- NbC (niobium carbide) (space group Fm3̄m), N hopping between interstitial positions, at the highest-energy saddle point for 3D diffusion, N coordinated by 4 C and 4 Nb: r2SCAN (remark: rough, from a coarse k-mesh) relaxation volume 9.2 Å3
- alpha-alumina, Cl-F pair (Cl_{O}–F_{O}), most favourable atomic arrangement for each defect charge: r2SCAN (remark: not checked against measurements) V_rel (q = 0) 18.8 Å3, biaxial strain coefficient of the formation energy, (001) plane, tensile strain positive, charge state q = 0 -559 meV/%, lowest slope of formation energy vs. tensile strain among defect orientations, uniaxial stress along [100], charge 0 -264 meV/%, strain sensitivity of the defect formation energy under [100] uniaxial tensile stress, signed maximum over orientations (q = 0) -129 meV/%
- c-indium oxide, Ga-vacancy pair (Ga_{In}–V_{O}), most favourable atomic arrangement for each defect charge: r2SCAN (remark: not checked against measurements) relaxation volume in charge state +2 with the Fermi level at the valence band maximum -4.7 Å3, ΔV_rel (q = +2, EF = EC) 6.1 Å3, min. slope of formation energy vs. (001) biaxial tensile strain across orientational variants of the defect, q = +2, EF = VBM 47 meV/%, (dE_f/dε_∥)_max over orientations, (001) biaxial strain, tension positive, q = +2, EF = E_VBM 52 meV/%, strain sensitivity of the defect formation energy under [110] uniaxial tensile stress, signed minimum over orientations (q = +2, Fermi level at VBM) -5 meV/%, maximum strain derivative of the defect formation energy over orientations, uniaxial tension along [110], charge state +2, Fermi level at the VBM 40 meV/%
- monoclinic HfO2 (space group P21/c), Zr on Hf's site next to interstitial Cu, in its lowest form at each charge: DD-r2SCAN (remark: not checked against measurements) relaxation volume in charge state +1 with the Fermi level at the valence band maximum 6.1 Å3, ΔV_rel (q = +1, EF = EC) 7.3 Å3, strain derivative of the defect formation energy, dE_f/dε, for biaxial tension in the (001) plane, q = +1, EF at the VBM -112 meV/%, dE_f/dε (uniaxial stress ∥ [100], tensile ε > 0, q = +1, EF = E_VBM) -11 meV/%
- β-silicon nitride, Hf-O pair (Hf_{Si}–Oᵢ), most favourable atomic arrangement for each defect charge: HSE06 (remark: not checked against measurements) V_rel (q = 0) 14.2 Å3, biaxial strain coefficient of the formation energy, (001) plane, tensile strain positive, charge state q = 0 -273 meV/%, lowest slope of formation energy vs. tensile strain among defect orientations, uniaxial stress along [100], charge 0 -111 meV/%, strain sensitivity of the defect formation energy under [100] uniaxial tensile stress, signed maximum over orientations (q = 0) -38 meV/%
- Ni₃Al (trinickel aluminide) (space group Pm3̄m), phosphorus trapped by the aluminum vacancy, P coordinated by 12 Ni: r2SCAN (remark: run without spin, though r2SCAN would give the crystal moments; rough, from a coarse k-mesh) relaxation volume -2.6 Å3
- CaF₂ (calcium fluoride) (space group Fm3̄m), La-Na pair (La_{Ca}–Na_{Ca}), most favourable atomic arrangement for each defect charge: r2SCAN (remark: not checked against measurements) relaxation volume in charge state -1 with the Fermi level at the valence band maximum 15.8 Å3, ΔV_rel (q = -1, EF = EC) 5.0 Å3
- rutile tin dioxide (space group P4₂/mnm), Al-Sb pair (Al_{Sn}–Sb_{Sn}), most favourable atomic arrangement for each defect charge: HSEsol (remark: not checked against measurements) relaxation volume in charge state +1 with the Fermi level at the valence band maximum -9.6 Å3, ΔV_rel (q = +1, EF = EC) -1.1 Å3